Calculated properties

DFT (r2SCAN) predicts that Sc4Ir7P6 in Im-3m has an E_f of -1.05 eV atom⁻¹. r2SCAN+rVV10 predicts that C3H4Cl2N4O4 in Cc has an E_f of -0.11 eV atom⁻¹. DFT (r2SCAN) predicts that Ba3Sr3Mo2N8 in P212121 has an E_f of -1.13 eV atom⁻¹. DFT (r2SCAN) gives Bi7Ti4TaO21 in C2 an E_f of -2.27 eV atom⁻¹.